Compound; Symmetry; System; Method; Result
ZrTaV4; F-43m; neutral V-on-Ta antisite, 24-atom cell; optB88-vdW; density of states N(E) averaged over approximately E_F ± 0.4 eV 1.623 states/eV per atom
D022 TaPd3; I4/mmm; In substituting for Pd (site 1 of 2), 1 in 27; r2SCAN+SOC; density of states N(E) averaged over approximately E_F ± 0.4 eV 0.381 states/eV per atom
Hf2IrAl3; R-3m; neutral Al-on-Hf antisite, 24-atom cell; DFT-LDA; density of states N(E) averaged over approximately E_F ± 0.4 eV 0.628 states/eV per atom
Y4Ir2Pd; R-3m; -; HSE06 hybrid DFT; density of states N(E) averaged over approximately E_F ± 0.4 eV 0.421 states/eV per atom
Y4Co2InGa3; Cm; -; DFT (PBEsol); density of states N(E) averaged over approximately E_F ± 0.4 eV 0.770 states/eV per atom
Ti2Nb2Mo2CoCu; P-4m2; -; HISS; "density of states N(E) averaged over approximately E_F ± 0.4 eV 0.536 states/eV per atom; spin polarisation near the Fermi level 17.62 %; maximum spin magnetic moment on a single atom 1.762 μ_B"
SrCaNiZn; R3m; neutral Ca-on-Zn antisite, 28-atom supercell; vdW-DF2; density of states N(E) averaged over approximately E_F ± 0.4 eV 0.701 states/eV per atom
RbCu4Se3; P4/mmm; Zn substituting for Cu, 1 in 16; vdW-DF3-opt2; density of states N(E) averaged over approximately E_F ± 0.4 eV 0.396 states/eV per atom
ScPd5In4; P4/mmm; neutral O interstitial, 40-atom cell; r2SCAN-L; density of states N(E) averaged over approximately E_F ± 0.4 eV 0.382 states/eV per atom
Y4PtIn3; P4/mmm; Ag substituting for Pt, 1 in 4; HSE06 hybrid DFT; density of states N(E) averaged over approximately E_F ± 0.4 eV 0.449 states/eV per atom
SrCaZn2Sn2; P3m1; -; vdW-DF2; density of states N(E) averaged over approximately E_F ± 0.4 eV 0.164 states/eV per atom
HfFeCoGa; F-43m; -; HSE06 hybrid DFT; density of states N(E) averaged over approximately E_F ± 0.4 eV 0.018 states/eV per atom
Pt7Cu; Fm-3m; Co substituting for Cu, 1-in-4 replacement; r2SCAN meta-GGA; "density of states N(E) averaged over approximately E_F ± 0.4 eV 1.062 states/eV per atom; spin polarisation near the Fermi level -3.66 %; total magnetization of the cell 4.291 μ_B; maximum spin magnetic moment on a single atom 2.320 μ_B"
tungsten diarsenide; C2/m; -; rev-vdW-DF2; density of states N(E) averaged over approximately E_F ± 0.4 eV 0.442 states/eV per atom
AuAl; Pnma; Zn substituting for Al, with 6.25% zinc; N12; density of states N(E) averaged over approximately E_F ± 0.4 eV 0.243 states/eV per atom
ZnVAlO4; Imma; neutral vanadium-on-Zn antisite, 28-atom supercell; AM05; "density of states N(E) averaged over approximately E_F ± 0.4 eV 0.352 states/eV per atom; spin polarisation near the Fermi level 98.48 %; total magnetization of the cell 10.99 μ_B; maximum spin magnetic moment on a single atom 2.058 μ_B"
Y4Lu4C3N; C2/m; -; HSE06 hybrid DFT; "density of states N(E) averaged over approximately E_F ± 0.4 eV 0.409 states/eV per atom; enthalpy of mixing ΔH_mix from the R-3m end members Y8C3N and Lu8C3N -0.143 meV atom⁻¹"
MoSn2; I4/mcm; Cd substituting for Sn, 1-in-16 replacement; DFT-LDA; density of states N(E) averaged over approximately E_F ± 0.4 eV 0.486 states/eV per atom
ScPdGa; P-6m2; neutral Sc-on-Ga antisite, 36-atom supercell; HSE06 hybrid DFT; density of states N(E) averaged over approximately E_F ± 0.4 eV 0.421 states/eV per atom
Ru5Pt4; I4/mmm; -; r2SCAN+rVV10; density of states N(E) averaged over approximately E_F ± 0.4 eV 0.909 states/eV per atom
Sr3Ca4Zn; P4/mmm; neutral Ca-on-Sr antisite (site 1 of 2), 32-atom supercell; BEEF-vdW; density of states N(E) averaged over approximately E_F ± 0.4 eV 1.203 states/eV per atom
SnSbAs2; R3m; -; DFT-LDA; density of states N(E) averaged over approximately E_F ± 0.4 eV 0.386 states/eV per atom
Ca4Pd3PtIn2; P1; -; r2SCAN+SOC; density of states N(E) averaged over approximately E_F ± 0.4 eV 0.383 states/eV per atom
brownmillerite Sr2MnGaO5; -; neutral Cu interstitial, 36-atom supercell; optPBE-vdW; "density of states N(E) averaged over approximately E_F ± 0.4 eV 0.067 states/eV per atom; spin polarisation near the Fermi level 31.73 %; total magnetization of the cell 17 μ_B; maximum spin magnetic moment on a single atom 3.772 μ_B"
Hf2Zr4AgAu; P4/mmm; -; r2SCAN meta-GGA; "density of states N(E) averaged over approximately E_F ± 0.4 eV 0.824 states/eV per atom; enthalpy of mixing ΔH_mix from the P4/mmm end members HfZr2Ag and HfZr2Au -2.868 meV atom⁻¹"
In3Te4; R-3m; -; DFT-LDA; density of states N(E) averaged over approximately E_F ± 0.4 eV 0.273 states/eV per atom
BaPtCu; P-6m2; neutral B interstitial, 24-atom supercell; HSE12; density of states N(E) averaged over approximately E_F ± 0.4 eV 0.271 states/eV per atom
β-tungsten monoboride; -; -; BLYP; density of states N(E) averaged over approximately E_F ± 0.4 eV 0.385 states/eV per atom
Ni13Au3; Amm2; -; r2SCAN meta-GGA; "density of states N(E) averaged over approximately E_F ± 0.4 eV 1.150 states/eV per atom; maximum spin magnetic moment on a single atom 0.779 μ_B"
La4PTe3; C2/m; -; r2SCAN meta-GGA; density of states N(E) averaged over approximately E_F ± 0.4 eV 0.530 states/eV per atom
MgCu2Zn4; I4/mmm; -; r2SCAN meta-GGA; density of states N(E) averaged over approximately E_F ± 0.4 eV 0.283 states/eV per atom
Hf5Ti2C7; P-1; P substituting for C (site 2 of 4), 1 in 14; r2SCAN meta-GGA; density of states N(E) averaged over approximately E_F ± 0.4 eV 0.147 states/eV per atom